At the Boltzmann equation in r2SCAN+rVV10, with Ba's mass set to 39 level, Cs$_2$Ba$_4$Zn$_5$Sn$_{29}$ (R3, No. 146) (temperature: 300, mass of: Ba, mass: 39.0) shows a relative coherence contribution to the lattice thermal conductivity at room temperature (BTE, r2SCAN, one element's mass changed) of 33.00 %, a Γ$_{4ph}$/Γ$_{total}$ of heat-carrying phonons at room temperature (r2SCAN, BTE, mass of one element changed) of 22.0 %, a phonon mean free path at 50% cumulative lattice thermal conductivity at room temperature (BTE, r2SCAN, one element's mass changed) of 13.3 nm, an a-axis lattice thermal conductivity κ$_{lat}$ at room temperature with mass substitution on one element (r2SCAN, phonon BTE) of 0.43 W/(m K), a r2SCAN lattice thermal conductivity κ$_{lat}$ in the b direction at room temperature from the Boltzmann transport equation with one element's mass altered of 0.43 W/(m K) and a κ$_{ph}$ ∥ c (300 K, phonon BTE, DFT-r2SCAN, modified mass for one element) of 0.42 W/(m K).

At the Boltzmann equation in r2SCAN+rVV10, with Be's mass set to 24.3 level, ordered BeTe$_{0.5}$Se$_{0.5}$ (I$\bar{4}$2d, No. 122) (temperature: 300, mass of: Be, mass: 24.3) shows a relative coherence contribution to the lattice thermal conductivity at room temperature (BTE, r2SCAN, one element's mass changed) of 0.50 %, a Γ$_{4ph}$/Γ$_{total}$ of heat-carrying phonons at room temperature (r2SCAN, BTE, mass of one element changed) of 8.3 %, a phonon mean free path at 50% cumulative lattice thermal conductivity at room temperature (BTE, r2SCAN, one element's mass changed) of 239.6 nm, an a-axis lattice thermal conductivity κ$_{lat}$ at room temperature with mass substitution on one element (r2SCAN, phonon BTE) of 40.00 W/(m K), a r2SCAN lattice thermal conductivity κ$_{lat}$ in the b direction at room temperature from the Boltzmann transport equation with one element's mass altered of 40.00 W/(m K) and a κ$_{ph}$ ∥ c (300 K, phonon BTE, DFT-r2SCAN, modified mass for one element) of 40.74 W/(m K).

At the Boltzmann equation in r2SCAN, with Zn's mass set to 200 level, Cu2ZnGeTe4 (Pc) (temperature: 300, mass of: Zn, mass: 200.0) shows a relative coherence contribution to the lattice thermal conductivity at room temperature (BTE, r2SCAN, one element's mass changed) of 1.63 %, a Γ$_{4ph}$/Γ$_{total}$ of heat-carrying phonons at room temperature (r2SCAN, BTE, mass of one element changed) of 11.2 %, a phonon mean free path at 50% cumulative lattice thermal conductivity at room temperature (BTE, r2SCAN, one element's mass changed) of 197.8 nm, an a-axis lattice thermal conductivity κ$_{lat}$ at room temperature with mass substitution on one element (r2SCAN, phonon BTE) of 4.99 W/(m K), a r2SCAN lattice thermal conductivity κ$_{lat}$ in the b direction at room temperature from the Boltzmann transport equation with one element's mass altered of 4.51 W/(m K) and a κ$_{ph}$ ∥ c (300 K, phonon BTE, DFT-r2SCAN, modified mass for one element) of 4.73 W/(m K).

According to Boltzmann equation in r2SCAN, with Ga's mass set to 27, ordered Ga$_{0.5}$Al$_{0.5}$BO$_3$ (R$\bar{3}$, No. 148) (temperature: 300, mass of: Ga, mass: 27.0) has a relative coherence contribution to the lattice thermal conductivity at room temperature (BTE, r2SCAN, one element's mass changed) of 1.32 %, a Γ$_{4ph}$/Γ$_{total}$ of heat-carrying phonons at room temperature (r2SCAN, BTE, mass of one element changed) of 3.5 %, a phonon mean free path at 50% cumulative lattice thermal conductivity at room temperature (BTE, r2SCAN, one element's mass changed) of 32.3 nm, an a-axis lattice thermal conductivity κ$_{lat}$ at room temperature with mass substitution on one element (r2SCAN, phonon BTE) of 34.65 W/(m K), a r2SCAN lattice thermal conductivity κ$_{lat}$ in the b direction at room temperature from the Boltzmann transport equation with one element's mass altered of 34.65 W/(m K) and a κ$_{ph}$ ∥ c (300 K, phonon BTE, DFT-r2SCAN, modified mass for one element) of 32.08 W/(m K).

According to Boltzmann equation in r2SCAN+rVV10, with Cd's mass set to 24.3, Mg2CdCl6 (P-31m) (temperature: 300, mass of: Cd, mass: 24.3) has a relative coherence contribution to the lattice thermal conductivity at room temperature (BTE, r2SCAN, one element's mass changed) of 6.81 %, a Γ$_{4ph}$/Γ$_{total}$ of heat-carrying phonons at room temperature (r2SCAN, BTE, mass of one element changed) of 9.1 %, a phonon mean free path at 50% cumulative lattice thermal conductivity at room temperature (BTE, r2SCAN, one element's mass changed) of 17.4 nm, an a-axis lattice thermal conductivity κ$_{lat}$ at room temperature with mass substitution on one element (r2SCAN, phonon BTE) of 6.38 W/(m K), a r2SCAN lattice thermal conductivity κ$_{lat}$ in the b direction at room temperature from the Boltzmann transport equation with one element's mass altered of 6.38 W/(m K) and a κ$_{ph}$ ∥ c (300 K, phonon BTE, DFT-r2SCAN, modified mass for one element) of 1.21 W/(m K).

According to Boltzmann equation in r2SCAN, with Nb's mass set to 181, ordered Ta$_{0.5}$Nb$_{1.5}$O$_3$ (R$\bar{3}$, No. 148) (temperature: 300, grain: 50, mass of: Nb, mass: 181.0) has a relative coherence contribution to the lattice thermal conductivity at room temperature (BTE, r2SCAN, one element's mass changed) of 1.38 %, a Γ$_{4ph}$/Γ$_{total}$ of heat-carrying phonons at room temperature (r2SCAN, BTE, mass of one element changed) of 1.5 %, a phonon mean free path at 50% cumulative lattice thermal conductivity at room temperature (BTE, r2SCAN, one element's mass changed) of 137.7 nm, an a-axis lattice thermal conductivity κ$_{lat}$ at room temperature with mass substitution on one element (r2SCAN, phonon BTE) of 13.58 W/(m K), a r2SCAN lattice thermal conductivity κ$_{lat}$ in the b direction at room temperature from the Boltzmann transport equation with one element's mass altered of 13.58 W/(m K) and a κ$_{ph}$ ∥ c (300 K, phonon BTE, DFT-r2SCAN, modified mass for one element) of 14.72 W/(m K).

According to Boltzmann equation in r2SCAN, with Co's mass set to 27, magnesium cobaltite (Fd$\bar{3}$m, No. 227) (temperature: 300, mass of: Co, mass: 27.0) has a relative coherence contribution to the lattice thermal conductivity at room temperature (BTE, r2SCAN, one element's mass changed) of 2.18 %, a Γ$_{4ph}$/Γ$_{total}$ of heat-carrying phonons at room temperature (r2SCAN, BTE, mass of one element changed) of 2.0 %, a phonon mean free path at 50% cumulative lattice thermal conductivity at room temperature (BTE, r2SCAN, one element's mass changed) of 137.2 nm, an a-axis lattice thermal conductivity κ$_{lat}$ at room temperature with mass substitution on one element (r2SCAN, phonon BTE) of 60.72 W/(m K), a r2SCAN lattice thermal conductivity κ$_{lat}$ in the b direction at room temperature from the Boltzmann transport equation with one element's mass altered of 60.72 W/(m K) and a κ$_{ph}$ ∥ c (300 K, phonon BTE, DFT-r2SCAN, modified mass for one element) of 60.72 W/(m K).

At the Boltzmann equation in r2SCAN, with Os's mass set to 101 level, FeSi-type osmium monosilicide (temperature: 300, mass of: Os, mass: 101.0) shows a relative coherence contribution to the lattice thermal conductivity at room temperature (BTE, r2SCAN, one element's mass changed) of 1.00 %, a Γ$_{4ph}$/Γ$_{total}$ of heat-carrying phonons at room temperature (r2SCAN, BTE, mass of one element changed) of 5.0 %, a phonon mean free path at 50% cumulative lattice thermal conductivity at room temperature (BTE, r2SCAN, one element's mass changed) of 49.9 nm, an a-axis lattice thermal conductivity κ$_{lat}$ at room temperature with mass substitution on one element (r2SCAN, phonon BTE) of 18.81 W/(m K), a r2SCAN lattice thermal conductivity κ$_{lat}$ in the b direction at room temperature from the Boltzmann transport equation with one element's mass altered of 18.81 W/(m K) and a κ$_{ph}$ ∥ c (300 K, phonon BTE, DFT-r2SCAN, modified mass for one element) of 18.81 W/(m K).

At the Boltzmann equation in r2SCAN+rVV10, with Pb's mass set to 72.6 level, Pb$_3$Ge$_{10}$Te$_{10}$S$_3$ (R3, No. 146) (temperature: 300, mass of: Pb, mass: 72.6) shows a relative coherence contribution to the lattice thermal conductivity at room temperature (BTE, r2SCAN, one element's mass changed) of 22.98 %, a Γ$_{4ph}$/Γ$_{total}$ of heat-carrying phonons at room temperature (r2SCAN, BTE, mass of one element changed) of 7.5 %, a phonon mean free path at 50% cumulative lattice thermal conductivity at room temperature (BTE, r2SCAN, one element's mass changed) of 21.3 nm, an a-axis lattice thermal conductivity κ$_{lat}$ at room temperature with mass substitution on one element (r2SCAN, phonon BTE) of 1.23 W/(m K), a r2SCAN lattice thermal conductivity κ$_{lat}$ in the b direction at room temperature from the Boltzmann transport equation with one element's mass altered of 1.23 W/(m K) and a κ$_{ph}$ ∥ c (300 K, phonon BTE, DFT-r2SCAN, modified mass for one element) of 0.74 W/(m K).

According to Boltzmann equation in r2SCAN, with Sc's mass set to 114.8, delafossite copper scandium oxide (R$\bar{3}$m, No. 166) (temperature: 300, mass of: Sc, mass: 114.8) has a relative coherence contribution to the lattice thermal conductivity at room temperature (BTE, r2SCAN, one element's mass changed) of 0.52 %, a Γ$_{4ph}$/Γ$_{total}$ of heat-carrying phonons at room temperature (r2SCAN, BTE, mass of one element changed) of 21.2 %, a phonon mean free path at 50% cumulative lattice thermal conductivity at room temperature (BTE, r2SCAN, one element's mass changed) of 186.6 nm, an a-axis lattice thermal conductivity κ$_{lat}$ at room temperature with mass substitution on one element (r2SCAN, phonon BTE) of 17.97 W/(m K), a r2SCAN lattice thermal conductivity κ$_{lat}$ in the b direction at room temperature from the Boltzmann transport equation with one element's mass altered of 17.97 W/(m K) and a κ$_{ph}$ ∥ c (300 K, phonon BTE, DFT-r2SCAN, modified mass for one element) of 26.29 W/(m K).

At the Boltzmann equation in r2SCAN, with La's mass set to 227 level, LaRh$_3$O$_6$ (C2/m, No. 12) (temperature: 300, mass of: La, mass: 227.0) shows a relative coherence contribution to the lattice thermal conductivity at room temperature (BTE, r2SCAN, one element's mass changed) of 1.59 %, a Γ$_{4ph}$/Γ$_{total}$ of heat-carrying phonons at room temperature (r2SCAN, BTE, mass of one element changed) of 3.2 %, a phonon mean free path at 50% cumulative lattice thermal conductivity at room temperature (BTE, r2SCAN, one element's mass changed) of 29.0 nm, an a-axis lattice thermal conductivity κ$_{lat}$ at room temperature with mass substitution on one element (r2SCAN, phonon BTE) of 31.23 W/(m K), a r2SCAN lattice thermal conductivity κ$_{lat}$ in the b direction at room temperature from the Boltzmann transport equation with one element's mass altered of 21.91 W/(m K) and a κ$_{ph}$ ∥ c (300 K, phonon BTE, DFT-r2SCAN, modified mass for one element) of 8.53 W/(m K).

According to Boltzmann equation in r2SCAN, with Al's mass set to 13.5, Al$_2$SeO$_6$ (P$\bar{3}$1m, No. 162) (temperature: 300, mass of: Al, mass: 13.5) has a relative coherence contribution to the lattice thermal conductivity at room temperature (BTE, r2SCAN, one element's mass changed) of 1.31 %, a Γ$_{4ph}$/Γ$_{total}$ of heat-carrying phonons at room temperature (r2SCAN, BTE, mass of one element changed) of 2.1 %, a phonon mean free path at 50% cumulative lattice thermal conductivity at room temperature (BTE, r2SCAN, one element's mass changed) of 46.6 nm, an a-axis lattice thermal conductivity κ$_{lat}$ at room temperature with mass substitution on one element (r2SCAN, phonon BTE) of 32.93 W/(m K), a r2SCAN lattice thermal conductivity κ$_{lat}$ in the b direction at room temperature from the Boltzmann transport equation with one element's mass altered of 32.93 W/(m K) and a κ$_{ph}$ ∥ c (300 K, phonon BTE, DFT-r2SCAN, modified mass for one element) of 48.46 W/(m K).

According to Boltzmann equation in r2SCAN, with N's mass set to 2, ZnGa$_2$GeN$_4$ (I$\bar{4}$2m, No. 121) (temperature: 300, mass of: N, mass: 2.0) has a relative coherence contribution to the lattice thermal conductivity at room temperature (BTE, r2SCAN, one element's mass changed) of 0.00 %, a Γ$_{4ph}$/Γ$_{total}$ of heat-carrying phonons at room temperature (r2SCAN, BTE, mass of one element changed) of 2.0 %, a phonon mean free path at 50% cumulative lattice thermal conductivity at room temperature (BTE, r2SCAN, one element's mass changed) of 559.9 nm, an a-axis lattice thermal conductivity κ$_{lat}$ at room temperature with mass substitution on one element (r2SCAN, phonon BTE) of 117.33 W/(m K), a r2SCAN lattice thermal conductivity κ$_{lat}$ in the b direction at room temperature from the Boltzmann transport equation with one element's mass altered of 117.33 W/(m K) and a κ$_{ph}$ ∥ c (300 K, phonon BTE, DFT-r2SCAN, modified mass for one element) of 129.07 W/(m K).

According to Boltzmann equation in r2SCAN, with Be's mass set to 4, BeSiO$_3$ (R$\bar{3}$c, No. 167) (temperature: 300, mass of: Be, mass: 4.0) has a relative coherence contribution to the lattice thermal conductivity at room temperature (BTE, r2SCAN, one element's mass changed) of 8.15 %, a Γ$_{4ph}$/Γ$_{total}$ of heat-carrying phonons at room temperature (r2SCAN, BTE, mass of one element changed) of 12.4 %, a phonon mean free path at 50% cumulative lattice thermal conductivity at room temperature (BTE, r2SCAN, one element's mass changed) of 36.7 nm, an a-axis lattice thermal conductivity κ$_{lat}$ at room temperature with mass substitution on one element (r2SCAN, phonon BTE) of 13.38 W/(m K), a r2SCAN lattice thermal conductivity κ$_{lat}$ in the b direction at room temperature from the Boltzmann transport equation with one element's mass altered of 13.38 W/(m K) and a κ$_{ph}$ ∥ c (300 K, phonon BTE, DFT-r2SCAN, modified mass for one element) of 17.24 W/(m K).

At the Boltzmann equation in r2SCAN+rVV10, with Tl's mass set to 114.8 level, KTlCdSe$_3$ (Cc, No. 9) (temperature: 300, mass of: Tl, mass: 114.8) shows a relative coherence contribution to the lattice thermal conductivity at room temperature (BTE, r2SCAN, one element's mass changed) of 33.90 %, a Γ$_{4ph}$/Γ$_{total}$ of heat-carrying phonons at room temperature (r2SCAN, BTE, mass of one element changed) of 16.2 %, a phonon mean free path at 50% cumulative lattice thermal conductivity at room temperature (BTE, r2SCAN, one element's mass changed) of 21.5 nm, an a-axis lattice thermal conductivity κ$_{lat}$ at room temperature with mass substitution on one element (r2SCAN, phonon BTE) of 0.64 W/(m K), a r2SCAN lattice thermal conductivity κ$_{lat}$ in the b direction at room temperature from the Boltzmann transport equation with one element's mass altered of 0.65 W/(m K) and a κ$_{ph}$ ∥ c (300 K, phonon BTE, DFT-r2SCAN, modified mass for one element) of 0.32 W/(m K).

According to Boltzmann equation in r2SCAN, with Pt's mass set to 118.7, Zn$_2$Pt$_3$O$_8$ (C2/m, No. 12) (temperature: 300, mass of: Pt, mass: 118.7) has a relative coherence contribution to the lattice thermal conductivity at room temperature (BTE, r2SCAN, one element's mass changed) of 0.70 %, a Γ$_{4ph}$/Γ$_{total}$ of heat-carrying phonons at room temperature (r2SCAN, BTE, mass of one element changed) of 6.6 %, a phonon mean free path at 50% cumulative lattice thermal conductivity at room temperature (BTE, r2SCAN, one element's mass changed) of 190.3 nm, an a-axis lattice thermal conductivity κ$_{lat}$ at room temperature with mass substitution on one element (r2SCAN, phonon BTE) of 13.83 W/(m K), a r2SCAN lattice thermal conductivity κ$_{lat}$ in the b direction at room temperature from the Boltzmann transport equation with one element's mass altered of 39.22 W/(m K) and a κ$_{ph}$ ∥ c (300 K, phonon BTE, DFT-r2SCAN, modified mass for one element) of 36.62 W/(m K).